Q: What does B3LYP-D4/C-PCM give for the transition state in the aqueous oxidation of the Al-Sb bond of Al(OH)2(H2O)-SbH2 (a cluster model of AlSb) by Br2 (3 further explicit waters, etchant at 1 mol/L, one-step oxidation; at this point: Sb-Br forms, Al-Sb breaks and Br-Br breaks)?
A: The internuclear distance of the scissile Al–Sb bond to the leaving group is 3.502 Å and the imaginary frequency magnitude is 100 1/cm.